Simulation summary

## amorphous HfO2 with 6.7 OH/nm², reaction C2H5* + H2O → C2H6O + H* at a full inhibitor layer of iodoethane (bound by EtI → C2H5* + I*; 1.7 per nm²), 1.19 nm² cell, gas at 10 Pa
transition-state theory on ωB97M-V//r2SCAN+rVV10 results
remark: r2SCAN+rVV10 missed its lab check on layers' densities and losses; one patch of a glass that a learned potential made; other bonds change too
log₁₀ of the net reaction rate per surface site (s⁻¹) at 150 °C, side reactions ignored: -16.0
log₁₀ of the net reaction rate per surface site (s⁻¹) at 250 °C, side reactions ignored: -12.8
log₁₀ of the net reaction rate per surface site (s⁻¹) at 350 °C, side reactions ignored: -10.6
log₁₀ of the net reaction rate per surface site (s⁻¹) at 450 °C, side reactions ignored: -9.0

## clean (0001) facet of Ru, reaction HfCp(NMe2)3 → Hf(C5H5)(NMe2)2* + NMe2* (HfCp(NMe2)3 = (cyclopentadienyl)tris(dimethylamido)hafnium) at a full inhibitor layer of (dimethylamino)dimethyl(octyl)silane (bound by SiMe2(nOct)(NMe2) → SiC12H28N* + ½ H2; 1.9 per nm²), less one molecule per cell,, 1.57 nm² cell, gas at 10 Pa
transition-state theory on r2SCAN+rVV10 results
remark: not checked against measurements; the inhibitors move aside, over an unknown barrier; the product can fall back, so it assumes a further step that takes 1 s; the reference layer relaxed to a lower form; with estimated vibrations
log₁₀ of the net reaction rate per surface site (s⁻¹) at 150 °C, side reactions ignored: -18.3
log₁₀ of the net reaction rate per surface site (s⁻¹) at 250 °C, side reactions ignored: -18.0
log₁₀ of the net reaction rate per surface site (s⁻¹) at 350 °C, side reactions ignored: -18.4

## bare TiSi2(001) in the C54 phase, reaction C2H3O2* + H2O → AcOH + OH* at a full inhibitor layer of acetic acid (bound by AcOH → C2H3O2* + H*; 3.2 per nm²), 1.57 nm² cell, gas at 10 Pa
transition-state theory on r2SCAN+rVV10 results
remark: this method missed its lab check on layers' densities and losses; includes a rearrangement of the surface; the loss may only thin the layer; the slab has a lower form
log₁₀ of the net reaction rate per surface site (s⁻¹) at 150 °C, side reactions ignored: -6.6
log₁₀ of the net reaction rate per surface site (s⁻¹) at 250 °C, side reactions ignored: -4.3
log₁₀ of the net reaction rate per surface site (s⁻¹) at 350 °C, side reactions ignored: -2.8
log₁₀ of the net reaction rate per surface site (s⁻¹) at 450 °C, side reactions ignored: -1.7

## bare TiN(100), reaction [C2H5S2]* + MoCl5 → Cl* + [C2H5S2]MoCl4* at a full inhibitor layer of 1,2-ethanedithiol (bound by ethanedithiol → C2H5S2* + ½ H2; 3.4 per nm²), less one molecule per cell,, 1.78 nm² cell, gas at 10 Pa
transition-state theory on optB88-vdW//r2SCAN+rVV10 results
remark: not checked against measurements; from a constrained structure, not a true saddle; in the adsorbed product the ligand only bridges to the surface; no saddle was found; other bonds change too; the product can fall back, so it assumes a further step that takes 1 s; the reference layer relaxed to a lower form; with estimated vibrations
log₁₀ of the net reaction rate per surface site (s⁻¹) at 250 °C, side reactions ignored: 1.5
log₁₀ of the net reaction rate per surface site (s⁻¹) at 400 °C, side reactions ignored: 1.2
log₁₀ of the net reaction rate per surface site (s⁻¹) at 550 °C, side reactions ignored: 1.0

## amorphous SiO2 with 4.1 OH/nm², reaction [C4H12NSi]* + RuCpEt(CO)2 → [C4H12NSi]Ru(C5H5)Et(CO)* + CO (RuCpEt(CO)2 = dicarbonyl(cyclopentadienyl)(ethyl)ruthenium) at a full inhibitor layer of bis(dimethylamino)dimethylsilane (bound by SiMe2(NMe2)2 + H* → SiC4H12N* + C2H7N; 2.1 per nm²), less one molecule per cell,, 1.45 nm² cell, gas at 10 Pa
transition-state theory on rev-vdW-DF2//r2SCAN+rVV10 results
remark: not checked against measurements; an unconfirmed saddle; one patch of a glass that a learned potential made; the reference layer relaxed to a lower form; the slab has a lower form; with estimated vibrations
log₁₀ of the net reaction rate per surface site (s⁻¹) at 150 °C, side reactions ignored: -24.2
log₁₀ of the net reaction rate per surface site (s⁻¹) at 250 °C, side reactions ignored: -19.8
log₁₀ of the net reaction rate per surface site (s⁻¹) at 350 °C, side reactions ignored: -16.8

## amorphous WO3 with 4.1 OH per nm² (a model of tungsten's native oxide), reaction O-H* + Ru(PhEt)(Et-chd) → O-Ru(Et-chd)(PhEt·H)* (Ru(PhEt)(Et-chd) = (1-ethyl-1,4-cyclohexadiene)(ethylbenzene)ruthenium), 1.46 nm² cell, gas at 10 Pa
transition-state theory on HSE06-D3(BJ)//r2SCAN+rVV10 results
remark: r2SCAN+rVV10 missed its lab check on sticking probabilities; a lower path may exist; an electron probably moves on adsorption; crowded by its periodic images; its electronic state is in doubt; one patch of a glass that a learned potential made; the adsorbed molecule is an ion; the path runs on past a lower product; the product can fall back, so it assumes a further step that takes 1 s; with estimated vibrations
log₁₀ of the net reaction rate per surface site (s⁻¹) at 150 °C, side reactions ignored: -5.0
log₁₀ of the net reaction rate per surface site (s⁻¹) at 250 °C, side reactions ignored: -4.2
log₁₀ of the net reaction rate per surface site (s⁻¹) at 350 °C, side reactions ignored: -4.4
log₁₀ of the net reaction rate per surface site (s⁻¹) at 450 °C, side reactions ignored: -5.7

## H/Si0.5Ge0.5(100)-(2×1) (two H per dimer, one on each atom), reaction Si-H* + Si3H8 → Si-SiH(SiH3)2* + H2, 1.22 nm² cell, gas at 10 Pa
transition-state theory on rev-vdW-DF2//r2SCAN+rVV10 results
remark: this method missed its lab check on sticking probabilities; one random arrangement of the alloy; with estimated vibrations
log₁₀ of the net reaction rate per surface site (s⁻¹) at 150 °C, side reactions ignored: -17.8
log₁₀ of the net reaction rate per surface site (s⁻¹) at 250 °C, side reactions ignored: -14.3
log₁₀ of the net reaction rate per surface site (s⁻¹) at 350 °C, side reactions ignored: -12.0
log₁₀ of the net reaction rate per surface site (s⁻¹) at 450 °C, side reactions ignored: -10.3

## Ge(100)-2×1:H, with a single H on every dimer atom, reaction PH2(tBu) → PH(tBu)* + H* (PH2(tBu) = (tert-butyl)phosphine), 1.28 nm² cell, gas at 10 Pa
transition-state theory on optB88-vdW//r2SCAN+rVV10 results
remark: r2SCAN+rVV10 missed its lab check on sticking probabilities; the product can fall back, so it assumes a further step that takes 1 s
log₁₀ of the net reaction rate per surface site (s⁻¹) at 150 °C, side reactions ignored: -8.5
log₁₀ of the net reaction rate per surface site (s⁻¹) at 250 °C, side reactions ignored: -9.4
log₁₀ of the net reaction rate per surface site (s⁻¹) at 350 °C, side reactions ignored: -10.0
log₁₀ of the net reaction rate per surface site (s⁻¹) at 450 °C, side reactions ignored: -10.5

## a-Si3N4 surface bearing 4.3 NH2 groups and 4.3 NH groups per nm², reaction [C6H12BO2]* + Ru(tmm)(CO)3 → [C6H12BO2]Ru(tmm)(CO)2* + CO (Ru(tmm)(CO)3 = tricarbonyl(trimethylenemethane)ruthenium) at a full inhibitor layer of pinacolborane (bound by HBpin + H* → BC6H12O2* + H2; 1.7 per nm²), less one molecule per cell,, 1.16 nm² cell, gas at 10 Pa
transition-state theory on ωB97M-V//r2SCAN+rVV10 results
remark: not checked against measurements; its edge-sharing tetrahedra may be unusually reactive; one patch of a glass that a learned potential made; the slab has a lower form; with estimated vibrations
log₁₀ of the net reaction rate per surface site (s⁻¹) at 150 °C, side reactions ignored: -12.6
log₁₀ of the net reaction rate per surface site (s⁻¹) at 250 °C, side reactions ignored: -10.2
log₁₀ of the net reaction rate per surface site (s⁻¹) at 350 °C, side reactions ignored: -8.6

## wurtzite CoO(0001) with 5.7 bridging OH per nm² (a model of cobalt's native oxide), reaction HfCl4 → HfCl3* + Cl* at a full inhibitor layer of 3-hexyne (bound by hexyne + H* → C6H11*; 2.8 per nm²), 1.40 nm² cell, gas at 10 Pa
transition-state theory on HSE06-D3(BJ)//r2SCAN+rVV10 results
remark: not checked against measurements; from a constrained structure, not a true saddle; in the adsorbed product the ligand only bridges to the surface; the product can fall back, so it assumes a further step that takes 1 s; the top may be a constrained point on the way into the layer; the top of the way in, as none of the reaction's own was located; with estimated vibrations
log₁₀ of the net reaction rate per surface site (s⁻¹) at 150 °C, side reactions ignored: -5.9
log₁₀ of the net reaction rate per surface site (s⁻¹) at 250 °C, side reactions ignored: -7.2
log₁₀ of the net reaction rate per surface site (s⁻¹) at 350 °C, side reactions ignored: -8.1

## bare Cu(111), reaction C2H5S2* → C2H5S* + S* at a full inhibitor layer of 1,2-ethanedithiol (bound by ethanedithiol → C2H5S2* + ½ H2; 6.1 per nm²), 1.48 nm² cell
transition-state theory on optB88-vdW//r2SCAN+rVV10 results
remark: r2SCAN+rVV10 missed its lab check on layers' densities and losses; a surface atom is also pulled from its site; the product can fall back, so it assumes a further step that takes 1 s; the products may lie far above their lowest places; with estimated vibrations
log₁₀ of the net reaction rate per surface site (s⁻¹) at 150 °C, side reactions ignored: -6.1
log₁₀ of the net reaction rate per surface site (s⁻¹) at 250 °C, side reactions ignored: -5.0
log₁₀ of the net reaction rate per surface site (s⁻¹) at 350 °C, side reactions ignored: -4.2
log₁₀ of the net reaction rate per surface site (s⁻¹) at 450 °C, side reactions ignored: -3.7

## H-terminated Si(110) (one H per top-layer Si atom), reaction Si-H* + HfCp(NMe2)3 → Si-Hf(NMe2)3* + CpH (HfCp(NMe2)3 = (cyclopentadienyl)tris(dimethylamido)hafnium), 1.25 nm² cell, gas at 10 Pa
transition-state theory on rev-vdW-DF2//r2SCAN+rVV10 results
remark: this method missed its lab check on sticking probabilities; with estimated vibrations
log₁₀ of the net reaction rate per surface site (s⁻¹) at 150 °C, side reactions ignored: -23.1
log₁₀ of the net reaction rate per surface site (s⁻¹) at 250 °C, side reactions ignored: -19.2
log₁₀ of the net reaction rate per surface site (s⁻¹) at 350 °C, side reactions ignored: -16.6
log₁₀ of the net reaction rate per surface site (s⁻¹) at 450 °C, side reactions ignored: -14.6

## hydroxylated wz-ZnO(0001) slab with a bridging OH surface density of 5.6 nm⁻², reaction O-H* + Ru(EtCp)2 → O-Ru(EtCp)* + EtCpH (Ru(EtCp)2 = bis(ethylcyclopentadienyl)ruthenium) at a full inhibitor layer of aniline (bound by aniline + OH* → C6H6N* + H2O; 4.9 per nm²), 1.44 nm² cell, gas at 10 Pa
transition-state theory on optB88-vdW//r2SCAN+rVV10 results
remark: not checked against measurements; from a constrained structure, not a true saddle; the final products' energy is unknown; the polar slab has an unscreened field; with estimated vibrations
log₁₀ of the net reaction rate per surface site (s⁻¹) at 150 °C, side reactions ignored: -105.6
log₁₀ of the net reaction rate per surface site (s⁻¹) at 250 °C, side reactions ignored: -85.7
log₁₀ of the net reaction rate per surface site (s⁻¹) at 350 °C, side reactions ignored: -72.1

## tungsten (110) surface with an ordered (2×1) oxygen adlayer in three-fold hollows at half-monolayer coverage, reaction C4H9S* → C4H8 + S* + H* at a full inhibitor layer of butanethiol (bound by BuSH → C4H9S* + ½ H2; 5.3 per nm²), 1.70 nm² cell
transition-state theory on optB88-vdW//r2SCAN+rVV10 results
remark: r2SCAN+rVV10 missed its lab check on layers' densities and losses; a higher saddle may lie on the way; the loss may only thin the layer; with estimated vibrations
log₁₀ of the net reaction rate per surface site (s⁻¹) at 150 °C, side reactions ignored: -6.3
log₁₀ of the net reaction rate per surface site (s⁻¹) at 250 °C, side reactions ignored: -2.5
log₁₀ of the net reaction rate per surface site (s⁻¹) at 350 °C, side reactions ignored: 0.1
log₁₀ of the net reaction rate per surface site (s⁻¹) at 450 °C, side reactions ignored: 2.0

## Cu2O(100) with 5.6 bridging OH per nm² (a model of copper's native oxide), carrying the product of O-H* + Mo(NtBu)2(NMe2)2 → O-Mo(NtBu)2(NMe2)* + HNMe2, reaction Mo(NtBu)2(NMe2)* + H2 → MoH(NtBu)(NHtBu)(NMe2)*, 1.43 nm² cell, gas at 10 Pa
transition-state theory on rev-vdW-DF2//r2SCAN+rVV10 results
remark: not checked against measurements; a higher saddle may lie on the way; the product can fall back, so it assumes a further step that takes 1 s; with estimated vibrations
log₁₀ of the net reaction rate per surface site (s⁻¹) at 150 °C, side reactions ignored: -15.8
log₁₀ of the net reaction rate per surface site (s⁻¹) at 250 °C, side reactions ignored: -15.1
log₁₀ of the net reaction rate per surface site (s⁻¹) at 350 °C, side reactions ignored: -14.5
log₁₀ of the net reaction rate per surface site (s⁻¹) at 450 °C, side reactions ignored: -14.2

## amorphous Al2O3 with 7.2 OH/nm², reaction O-H* + MoCl5 → O-MoCl4* + HCl at a full inhibitor layer of (dimethylamino)dimethyl(3,3,3-trifluoropropyl)silane (bound by SiMe2(C2H4CF3)(NMe2) + H* → SiC5H10F3* + C2H7N; 1.8 per nm²), 1.11 nm² cell, gas at 10 Pa
transition-state theory on r2SCAN+rVV10 results
remark: not checked against measurements; an unconfirmed saddle; one patch of a glass that a learned potential made; the slab has a lower form; with estimated vibrations
log₁₀ of the net reaction rate per surface site (s⁻¹) at 250 °C, side reactions ignored: -4.8
log₁₀ of the net reaction rate per surface site (s⁻¹) at 400 °C, side reactions ignored: -4.2
log₁₀ of the net reaction rate per surface site (s⁻¹) at 550 °C, side reactions ignored: -3.8

## molybdenum (110) surface with an ordered (2×1) oxygen adlayer in three-fold hollows at half-monolayer coverage, reaction Ru(EtCp)2 → C14H17Ru* + H* (by C-H scission, on the surface's metal atoms; Ru(EtCp)2 = bis(ethylcyclopentadienyl)ruthenium) at a full inhibitor layer of (dimethylamino)trimethylsilane (bound by SiMe3(NMe2) → SiC3H9* + C2H6N*; 1.1 per nm²), 1.82 nm² cell, gas at 10 Pa
transition-state theory on rev-vdW-DF2//r2SCAN+rVV10 results
remark: not checked against measurements; an unconfirmed saddle; assumes that the H is carried off; the inhibitors move aside, over an unknown barrier; with estimated vibrations
log₁₀ of the net reaction rate per surface site (s⁻¹) at 150 °C, side reactions ignored: -7.2
log₁₀ of the net reaction rate per surface site (s⁻¹) at 250 °C, side reactions ignored: -6.0
log₁₀ of the net reaction rate per surface site (s⁻¹) at 350 °C, side reactions ignored: -5.2

## hydroxylated monoclinic ZrO2(-111) facet bearing 4.5 bridging OH groups per square nanometer, reaction O-[C3H9Si]* + MoO2Cl2 → O-MoO2Cl* + [C3H9Si]Cl at a full inhibitor layer of (dimethylamino)trimethylsilane (bound by SiMe3(NMe2) + H* → SiC3H9* + C2H7N; 3.0 per nm²), 1.33 nm² cell, gas at 10 Pa
transition-state theory on HSE06-D3(BJ)//r2SCAN+rVV10 results
remark: not checked against measurements; from a constrained structure, not a true saddle; the top may be a constrained point on the way into the layer; with estimated vibrations
log₁₀ of the net reaction rate per surface site (s⁻¹) at 250 °C, side reactions ignored: -7.1
log₁₀ of the net reaction rate per surface site (s⁻¹) at 400 °C, side reactions ignored: -6.0
log₁₀ of the net reaction rate per surface site (s⁻¹) at 550 °C, side reactions ignored: -5.2

## amorphous Ta2O5 with 4.7 OH/nm², reaction O-H* + SiMe3(NMe2) → O-SiMe3* + HNMe2 (SiMe3(NMe2) = (dimethylamino)trimethylsilane), 1.27 nm² cell, gas at 10 Pa
transition-state theory on rev-vdW-DF2//r2SCAN+rVV10 results
remark: this method missed its lab check on sticking probabilities; a lower path may exist; one patch of a glass that a learned potential made; the slab has a lower form
log₁₀ of the net reaction rate per surface site (s⁻¹) at 150 °C, side reactions ignored: 2.7
log₁₀ of the net reaction rate per surface site (s⁻¹) at 250 °C, side reactions ignored: 1.6
log₁₀ of the net reaction rate per surface site (s⁻¹) at 350 °C, side reactions ignored: 0.8
log₁₀ of the net reaction rate per surface site (s⁻¹) at 450 °C, side reactions ignored: 0.3

## hydroxylated rutile SnO2(110), with 4.7 terminal OH and 4.7 bridging OH per nm², reaction O-H* + MoCl5 → O-MoCl4* + HCl at a full inhibitor layer of (dimethylamino)trimethylsilane (bound by SiMe3(NMe2) + H* → SiC3H9* + C2H7N; 2.3 per nm²), 1.29 nm² cell, gas at 10 Pa
transition-state theory on rev-vdW-DF2//r2SCAN+rVV10 results
remark: not checked against measurements; a higher saddle may lie on the way; from a constrained structure, not a true saddle; sensitive to the slab's thickness; with estimated vibrations
log₁₀ of the net reaction rate per surface site (s⁻¹) at 250 °C, side reactions ignored: -18.9
log₁₀ of the net reaction rate per surface site (s⁻¹) at 400 °C, side reactions ignored: -14.9
log₁₀ of the net reaction rate per surface site (s⁻¹) at 550 °C, side reactions ignored: -12.2

## hydroxylated hexagonal La2O3(0001) (10.0 OH/nm²), reaction MoCl5 → MoCl4* + Cl* at a full inhibitor layer of aniline (bound by aniline + OH* → C6H6N* + H2O; 3.3 per nm²), 1.20 nm² cell, gas at 10 Pa
transition-state theory on r2SCAN+rVV10 results
remark: not checked against measurements; a higher saddle may lie on the way; a surface atom is drawn up, over an unknown barrier; an unconfirmed saddle; other bonds change too; the adsorbed precursor is ionized, so this holds only at about one per cell; the inhibitors move aside, over an unknown barrier; the product can fall back, so it assumes a further step that takes 1 s; the slab has a lower form; the surface has many forms, and lower ones may exist; with estimated vibrations
log₁₀ of the net reaction rate per surface site (s⁻¹) at 250 °C, side reactions ignored: -6.7
log₁₀ of the net reaction rate per surface site (s⁻¹) at 400 °C, side reactions ignored: -8.3
log₁₀ of the net reaction rate per surface site (s⁻¹) at 550 °C, side reactions ignored: -9.3

## Mo native oxide, modeled as a-MoO3 with 4.1 OH/nm², reaction Ru(EtCp)2 → C14H17Ru* + H* (by C-H scission; Ru(EtCp)2 = bis(ethylcyclopentadienyl)ruthenium) at a full inhibitor layer of (dimethylamino)trimethylsilane (bound by SiMe3(NMe2) + H* → SiC3H9* + C2H7N; 2.7 per nm²), less one molecule per cell,, 1.46 nm² cell, gas at 10 Pa
transition-state theory on rev-vdW-DF2//r2SCAN+rVV10 results
remark: not checked against measurements; a lower path may exist; a surface atom is drawn up, over an unknown barrier; from a constrained structure, not a true saddle; one patch of a glass that a learned potential made; the product can fall back, so it assumes a further step that takes 1 s; with estimated vibrations
log₁₀ of the net reaction rate per surface site (s⁻¹) at 150 °C, side reactions ignored: -14.6
log₁₀ of the net reaction rate per surface site (s⁻¹) at 250 °C, side reactions ignored: -14.4
log₁₀ of the net reaction rate per surface site (s⁻¹) at 350 °C, side reactions ignored: -14.3

## clean (111) facet of Pt, reaction HfCp(NMe2)3 → C11H22HfN3* + H* (by C-H scission; HfCp(NMe2)3 = (cyclopentadienyl)tris(dimethylamido)hafnium), 1.07 nm² cell, gas at 10 Pa
transition-state theory on rev-vdW-DF2//r2SCAN+rVV10 results
remark: this method missed its lab check on sticking probabilities; its electronic state is in doubt; with estimated vibrations
log₁₀ of the net reaction rate per surface site (s⁻¹) at 150 °C, side reactions ignored: 4.1
log₁₀ of the net reaction rate per surface site (s⁻¹) at 250 °C, side reactions ignored: 4.1
log₁₀ of the net reaction rate per surface site (s⁻¹) at 350 °C, side reactions ignored: 4.0
log₁₀ of the net reaction rate per surface site (s⁻¹) at 450 °C, side reactions ignored: 4.0

## bare Co(0001), reaction C4H10O3P* + H2O → BuPO3H2 + OH* at a full inhibitor layer of butylphosphonic acid (bound by BuPO3H2 → PC4H10O3* + ½ H2; 5.4 per nm²), 1.47 nm² cell, gas at 10 Pa
transition-state theory on r2SCAN+rVV10 results
remark: this method missed its lab check on layers' densities and losses; a lower path may exist; a structure isn't fully relaxed; the loss may only thin the layer
log₁₀ of the net reaction rate per surface site (s⁻¹) at 150 °C, side reactions ignored: -7.6
log₁₀ of the net reaction rate per surface site (s⁻¹) at 250 °C, side reactions ignored: -6.0
log₁₀ of the net reaction rate per surface site (s⁻¹) at 350 °C, side reactions ignored: -5.0
log₁₀ of the net reaction rate per surface site (s⁻¹) at 450 °C, side reactions ignored: -4.2